Computed values

- intermetallic InAl8 (space group I4/mmm): r2SCAN meta-GGA bulk modulus 83 GPa
- intermetallic NdNi2Al3 (space group P6/mmm): r2SCAN meta-GGA shear modulus 73 GPa, Young's modulus 181 GPa
- Cd4BeTe5 (cadmium beryllium telluride) (space group I-4), (132) slab: r2SCAN+rVV10 surface energy 0.40 J/m2
- AgZnInTe3 (silver zinc indium telluride) (space group I-42d): r2SCAN+rVV10 energy of formation -0.38 eV/atom
- Lu3SiC (space group Cmcm): r2SCAN meta-GGA (remark: the magnetic order is undecided) largest atomic moment 0.07 μB, magnetisation 0.00 T, size of the spin polarisation at Fermi level 0.00 %
- ZrTi2Ge (zirconium titanium germanide) (space group Cmcm): r2SCAN+rVV10 net moment 0.00 μB/atom
- ScGa(PO4)2 (space group Pmc21): r2SCAN+U bulk modulus 54 GPa
- ZrTi12Sn3O32 (zirconium titanium tin oxide) (space group C2): r2SCANh energy of formation -3.09 eV/atom
- intermetallic Mn3Pt (space group P63/mmc): r2SCAN meta-GGA density 10.27 g/cm³, energy above competing phases 24 meV/atom, cohesive energy 4.30 eV/atom, states at Fermi level 0.48 per eV per atom
- HgZn3Te4 (space group Pmn21), interstitial Se: the study of a defect in DD-RSH-CAM (with r2SCAN+rVV10's lattice and size correction) defect's donor level by DD-RSH-CAM, below the conduction-band bottom 1.87 eV, defect's acceptor level by DD-RSH-CAM, above the valence-band top 1.90 eV, defect's deepest level by DD-RSH-CAM, from the nearer band edge 0.22 eV
- Li5GaGe2O8(013) (space group Pc): r2SCAN meta-GGA (remark: may be polar) surface energy 1.11 J/m2
- Ga7BN8 (space group Cm): G0W0 with spin-orbit coupling calculated band gap 3.69 eV
- Co47Ga16Sb (cobalt gallium antimonide) (space group Fmm2): r2SCAN meta-GGA (remark: the magnetic order is undecided) largest atomic moment 2.19 μB, magnetisation 1.20 T, size of the spin polarisation at Fermi level 45 %, lead of parallel spins over the best other order 35 meV per magnetic atom
- intermetallic Fe5Sn(01-11) (space group P-3m1): r2SCAN meta-GGA surface energy 1.83 J/m2
- ordered Mg0.4Cd0.6Se(150) (space group Cmc21): r2SCAN+rVV10 surface energy 0.49 J/m2
- ordered HgTe0.5S0.5(11-20) (space group R3m): RPBE (remark: relaxed again to a volume 11% larger than its try's) adsorption energy of H by RPBE 0.28 eV
- BeZnSi2As4 (space group I-4), Au_Be defect: the study of a defect (r2SCAN, against HSE06's band edges) defect's formation energy in mid-gap, under the growth that favours it 0.76 eV, defect's formation energy in mid-gap on its cheapest site, under the growth that favours it 0.76 eV
- intermetallic Ni2Pt7 (space group P-31m): r2SCAN meta-GGA shear modulus 87 GPa, Young's modulus 234 GPa
- iron orthoniobate (space group C2/m): HSE06 (on a learned potential's structures, which DFT didn't relax again where its forces were small, with any size correction from that potential's own relaxations, and in HSE06's lattice) (remark: here with no correction for the supercell's size) migration barrier for O by vacancies along the easiest path, by HSE06 0.61 eV
- BiSbTe3 (space group R3m), Mg_i defect: a hydrogen-like model (on r2SCAN+rVV10's band mass) (remark: a hydrogen-like estimate) defect's donor level, below the conduction-band bottom 0.00 eV, defect's deepest level, from the nearer band edge 0.00 eV
- Ba7Cu24ZrO32 (space group P1): DFT (PBEsol) density 5.65 g/cm³, energy above competing phases 84 meV/atom, states at Fermi level 0.20 per eV per atom
- LaRu3B2 (space group P6/mmm), (11-21) surface: r2SCAN meta-GGA surface energy 1.91 J/m2
- GaV2O4 (gallium vanadium oxide) (space group I41/amd): r2SCAN meta-GGA bulk modulus 209 GPa
- SrSn2P2 (strontium tin phosphide) (space group R-3m): r2SCAN meta-GGA volume 26.2 Å³/atom